First-principles data

tetragonal NbTiCN(110) (#109) (4.6 Å film) was studied in r2SCAN+SOC, where its calculated energy gap equals 0.00 eV.

Within PBEsol, monoclinic BaPt2GeBi(010) (#11) (4.7 Å film) is found to have a work function φ of 2.83 eV.

monoclinic Pb2SeO4F2(001) (#15) (8.3 Å film) was studied in PBEsol, where its electron affinity equals 2.75 eV.

Gadolinium incorporated on the titanium sublattice (GdTi) in ramsdellite-type titania (1 in 8) was studied in PBEsol, where its energy of substitution equals 2.26 eV.

Within r2SCAN+D3(BJ), monoclinic TaZr2Se4STe (#8) is found to have a V/N of 24.9 Å3/atom.

rhombohedral HfBaP2(11-20) (#166) (9.7 Å film) was studied in r2SCAN, where its average DOS within approximately ±0.2 eV of the Fermi level equals 0.140 states/eV per atom.

Within r2SCAN+rVV10, cinnabar (mercuric sulfide) (#154) is found to have a lattice constant a of 4.160 angstrom and a lattice parameter c of 9.535 angstrom. As measured, HgS (P3221) has a = 4.14, c = 9.49 Å (cinnabar).

Within HSE06, orthorhombic Sn2Ti(010) (#70) (9.7 Å film) (remark: doubtful: it includes the strain energy of another functional's geometry) is found to have a γ_surf of 0.99 J/m².

4H-elemental silver(11-20) (4.3 Å film) was studied in r2SCAN+D3(BJ) (remark: doubtful), where its average DOS within approximately ±0.2 eV of the Fermi level equals 0.447 states/eV per atom.

Within r2SCAN+D3(BJ), titanium incorporated on the scandium sublattice (TiSc) in orthorhombic Sc2S2Se (#71) (1 in 18) is found to have a total spin moment per cell of 1 μ_B and a maximum atom-resolved spin moment of 0.788 μ_B.

Within PBEsol, a neutral Co-on-Ir antisite in TiIrCo6 (P4/mmm) (32-atom cell, from the pure elements) is found to have a ΔEf of 0.05 eV.

Within HSE06, a (100) film of La3Pd (about 7 Å thick, with Y for the outermost La) is found to have a work function φ of 2.96 eV.

A neutral K vacancy (site 2 of 2) in K3InCl6 (R-3) (30-atom cell) was studied in DD-RSH-CAM, where its calculated maximum gap around the Fermi energy equals 5.783 eV, its calculated ε(lowest unoccupied) − ε(highest occupied) equals 1.076 eV, its total spin moment per cell equals 1 μ_B and its maximum atom-resolved spin moment equals 0.290 μ_B.

orthorhombic Pd3IrSc2Si4 (#21) was studied in PBEsol, where its average DOS within approximately ±0.4 eV of the Fermi level equals 0.428 states/eV per atom.

Within r2SCAN+SOC, orthorhombic Ga4InAsSb4(100) (#44) (6.5 Å film) (remark: doubtful: it includes the strain energy of another functional's geometry) is found to have a γ_surf of 0.58 J/m².

hexagonal Hf2Si (dihafnium silicide) (#189) was studied in LDA, where its average DOS within approximately ±0.4 eV of the Fermi level equals 0.596 states/eV per atom.

Within r2SCAN+rVV10, rhombohedral GaZnRu2Sc4(11-20) (#166) (11.4 Å film) (remark: doubtful: it includes the strain energy of another functional's geometry) is found to have a γ_surf of 1.78 J/m².

Within r2SCAN, cadmium incorporated on the scandium sublattice (CdSc) in B2 AuSc (1 in 16) is found to have an energy of substitution of 0.75 eV.

tetragonal LiNa2PSe4(100) (#82) (10.7 Å film) was studied in r2SCAN+D3(BJ), where its ionisation energy equals 5.76 eV.

TmCo2B2C (I4/mmm) was studied in HSE06, where its total magnetic moment per atom equals 0.55 μB/atom. In the lab, TmCo2B2C (phase not stated) shows a saturation moment per atom of 0.75 μB (0.65 K, at 15 T).

Lead incorporated on the silver sublattice (PbAg) in tetragonal AgPd5Si (#123) (1 in 4) was studied in MS1, where its average DOS within approximately ±0.4 eV of the Fermi level equals 0.526 states/eV per atom.

orthorhombic Ni2CaO5(100) (#59) (3.6 Å film) was studied in PBEsol, where its total magnetic moment per atom equals 0.25 μB/atom.

Within PBEsol, tetragonal Zn2Rh2Mg (#127) is found to have a C33 of 232.2 GPa, a C44 of 85.24 GPa, a VRH Poisson's ratio of 0.332, an aggregate compressional wave velocity VP of 5.172 km s⁻¹, a polycrystalline transverse sound velocity of 2.595 km s⁻¹ and a Debye temperature (elastic) of 356.2 K.

The (001) surface of GdInO3 (Pnma) (8.3 Å film) was studied in r2SCAN, where its electron affinity equals 3.62 eV.

Calcium incorporated on the strontium sublattice (CaSr) in orthorhombic CuSrO2 (#63) (1 in 8) was studied in HSE06 (remark: doubtful: the cells may differ in a second way, such as a distortion that only some of them made, so their differences needn't come from the stated change), where its average DOS within approximately ±0.4 eV of the Fermi level equals 0.101 states/eV per atom.

monoclinic ZnRhCoB (#4) was studied in PBEsol, where its V/N equals 10.8 Å3/atom.

Within LDA, orthorhombic Cu2Mg2Ca(110) (#36) (8.1 Å film) (remark: doubtful: it includes the strain energy of another functional's geometry) is found to have a γ_surf of 1.04 J/m².

Within r2SCAN, monoclinic GaBa2Te4 (#11) (remark: doubtful: the k-mesh, or the interpolation on it, may be too coarse) is found to have an average DOS within approximately ±0.4 eV of the Fermi level of 0.031 states/eV per atom.

monoclinic In4Zn2SeS7 (#6) was studied in r2SCANh, where its calculated energy gap equals 1.21 eV.

Within MACE-MPA-0 (machine-learned potential), a neutral Pt vacancy (next to 4 Si, 1 Ti and 3 Zr) in ZrTiPt2Si2 (R3m) (24-atom cell, from the pure elements) is found to have a ΔEf of 2.38 eV.

Within MACE-MPA-0 (machine-learned potential), nitrogen incorporated on the sulfur sublattice (NS) (site 2 of 5) in trigonal Zn7CdS5Se3 (#156) (1 in 15) is found to have an energy of substitution of 2.95 eV.

Within PET-OMAD-S+D3(BJ) (machine-learned potential), CuBiTe3 (Cmc21) is found to have a formation energy of 0.01 eV per atom.